DFT results

Compound; Space group; Case; Theory; Remark; Result
Ga3AlP4; P-43m, #215; substitutional Fe on the Ga site (FeGa), atomically ordered alloy; r2SCAN meta-GGA; -; "number of unpaired electrons (q = 0) 5; number of unpaired electrons (q = -1) 4; number of unpaired electrons (q = -2) 3; μ_Fe in the PAW sphere at defect charge state q = 0 3.59 Bohr magnetons; μ_Fe in the PAW sphere at defect charge state q = -1 3.22 Bohr magnetons; μ_Fe in the PAW sphere at defect charge state q = -2 2.54 Bohr magnetons"
ZrSiO4; I41/amd; Ta on Si's site; r2SCAN meta-GGA; the spin is unsure; "number of unpaired electrons (q = +1) 0.0; number of unpaired electrons (q = 0) 1; number of unpaired electrons (q = -2) 1; number of unpaired electrons (q = -3) 0.0; μ_Ta in the PAW sphere at defect charge state q = 0 0.58 Bohr magnetons; μ_Ta in the PAW sphere at defect charge state q = -2 0.45 Bohr magnetons"
Ge4SeS3; P-1, #2; substitutional Sb on the Se site (SbSe), atomically ordered alloy; r2SCAN+rVV10; the spin is unsure; "number of unpaired electrons (q = 0) 1; number of unpaired electrons (q = -1) 0.0; μ_Sb in the PAW sphere at defect charge state q = 0 0.19 Bohr magnetons"
GaAl7N8; Cm, #8; interstitial Ar atom (Ar_i), atomically ordered alloy; r2SCAN meta-GGA; "the spin is unsure; a lower state may be missing"; "number of unpaired electrons (q = +4) 2; number of unpaired electrons (q = +2) 0.0; number of unpaired electrons (q = +1) 1; number of unpaired electrons (q = 0) 0.0; μ_Ar in the PAW sphere at defect charge state q = +4 0.01 Bohr magnetons; μ_Ar in the PAW sphere at defect charge state q = +1 0.11 Bohr magnetons"